| formula | system | functional | remark | result |
|---|---|---|---|---|
| non-crystalline Si3N4 with 4.3 surface NH2 and 4.3 surface NH per square nanometer | reaction [C5H9O2]* + HfCl4 → Cl* + [C5H9O2]HfCl3 at a full inhibitor layer of pivalic acid (bound by tBuCOOH + NH2* → C5H9O2* + NH3; 3.4 per nm²), supercell area 1.16 nm², p_gas = 10 Pa | transition-state theory on r²SCAN+rVV10 | not checked against measurements; from a constrained structure, not a true saddle; its edge-sharing tetrahedra may be unusually reactive; one patch of a glass that a learned potential made; the slab has a lower form; with estimated vibrations | log10 of the prefactor of the reaction from the adsorbed state in s⁻¹ (250 °C) 10.8; log10 of the rate constant of the reaction from the adsorbed state in s⁻¹ (250 °C) -24.7 |
| bare (0001) face of ruthenium | reaction RuO4 → RuO4* (between the inhibitors) at a full inhibitor layer of CF3COOH (bound by CF3COOH → C2O2F3* + ½ H2; 6.3 per nm²), supercell area 1.57 nm², p_gas = 10 Pa | transition-state theory on r²SCAN+rVV10 | not checked against measurements; from a constrained structure, not a true saddle; the inhibitors move aside, over an unknown barrier; the top may be a constrained point on the way into the layer; with estimated vibrations | log10 of the prefactor of the reaction from the adsorbed state in s⁻¹ (250 °C) 12.1; log10 of the rate constant of the reaction from the adsorbed state in s⁻¹ (250 °C) -13.1 |
| amorphous Al2O3 with 7.2 OH per nm² | reaction MoCl5 → MoCl4* + Cl* at a full inhibitor layer of methanesulfonic acid (bound by MeSO3H + OH* → CH3SO3* + H2O; 3.6 per nm²), 1.11 nm² cell, gas at 10 Pa | transition-state theory on r²SCAN+rVV10 | not checked against measurements; one patch of a glass that a learned potential made; the slab has a lower form; with estimated vibrations | log10 of the prefactor of the reaction from the adsorbed state in s⁻¹ (400 °C) 13.2; log10 of the rate constant of the reaction from the adsorbed state in s⁻¹ (400 °C) -7.3 |
| bare W(110) | reaction OctSH → C8H17S* + H* (OctSH = 1-octanethiol), 1.48 nm² cell, gas at 10 Pa | transition-state theory on r²SCAN+rVV10 | this method missed its lab check on sticking probabilities; crowded by its periodic images; with estimated vibrations | log10 of the prefactor of the reaction from the adsorbed state in s⁻¹ (250 °C) 12.8; log10 of the rate constant of the reaction from the adsorbed state in s⁻¹ (250 °C) 9.4 |
| bare (111) face of copper | reaction Mo(MeCp)(CO)2(NO) → C8H6MoNO3* + H* (by C-H scission; Mo(MeCp)(CO)2(NO) = dicarbonyl(methylcyclopentadienyl)(nitrosyl)molybdenum), supercell area 0.88 nm², p_gas = 10 Pa | transition-state theory on r²SCAN+rVV10 | this method missed its lab check on sticking probabilities; a lower path may exist; with estimated vibrations | log10 of the prefactor of the reaction from the adsorbed state in s⁻¹ (250 °C) 12.5; log10 of the rate constant of the reaction from the adsorbed state in s⁻¹ (250 °C) -1.6 |
| methylated amorphous SiO2 (a model of SiOCH), with 2.8 Si-CH3 and 1.4 OH per nm² | reaction tBuCOOH → C5H10O2(CH3)* (in which the surface's Si-C bond parts, with what it took from the surface in brackets; tBuCOOH = pivalic acid), 1.45 nm² cell, gas at 10 Pa | transition-state theory on r²SCAN+rVV10 | this method missed its lab check on sticking probabilities; one patch of a glass that a learned potential made; the slab may have a lower form; with estimated vibrations | log10 of the prefactor of the reaction from the adsorbed state in s⁻¹ (250 °C) 12.1; log10 of the rate constant of the reaction from the adsorbed state in s⁻¹ (250 °C) -18.9 |
| hydroxylated ZrO2(-111) in the monoclinic phase, with 4.5 bridging OH/nm² | reaction O-H* + Ru(tmm)(CO)3 → O-Ru(CO)3(tmm·H)* (Ru(tmm)(CO)3 = tricarbonyl(trimethylenemethane)ruthenium) at a full inhibitor layer of bis(dimethylamino)dimethylsilane (bound by SiMe2(NMe2)2 + H* → SiC4H12N* + C2H7N; 2.3 per nm²), less one molecule per cell,, supercell area 1.33 nm², p_gas = 10 Pa | transition-state theory on r²SCAN+rVV10 | not checked against measurements; with estimated vibrations | log10 of the prefactor of the reaction from the adsorbed state in s⁻¹ (250 °C) 12.9; log10 of the rate constant of the reaction from the adsorbed state in s⁻¹ (250 °C) 0.1 |
| clean TiN(100) | reaction Mo(NtBu)2(NMe2)2 → Mo(NtBu)2(NMe2)* + NMe2* (Mo(NtBu)2(NMe2)2 = bis(tert-butylimido)bis(dimethylamido)molybdenum) at a full inhibitor layer of acetic acid (bound by AcOH → C2H3O2* + ½ H2; 5.6 per nm²), supercell area 1.78 nm², p_gas = 10 Pa | transition-state theory on r²SCAN+rVV10 | not checked against measurements; a higher saddle may lie on the way; a surface atom is drawn up, over an unknown barrier; from a constrained structure, not a true saddle; its electronic state is in doubt; the inhibitors move aside, over an unknown barrier; with estimated vibrations | log10 of the prefactor of the reaction from the adsorbed state in s⁻¹ (250 °C) 8.6; log10 of the rate constant of the reaction from the adsorbed state in s⁻¹ (250 °C) -24.9 |
| amorphous HfO2 with 6.7 OH/nm² | reaction HfCl4 → HfCl3* + Cl* at a full inhibitor layer of trimethoxy(phenyl)silane (bound by SiPh(OMe)3 + H* → SiC8H11O2* + CH4O; 2.5 per nm²), supercell area 1.19 nm², p_gas = 10 Pa | transition-state theory on r²SCAN+rVV10 | not checked against measurements; an unconfirmed saddle; one patch of a glass that a learned potential made; with estimated vibrations | log10 of the prefactor of the reaction from the adsorbed state in s⁻¹ (250 °C) 13.2; log10 of the rate constant of the reaction from the adsorbed state in s⁻¹ (250 °C) -6.5 |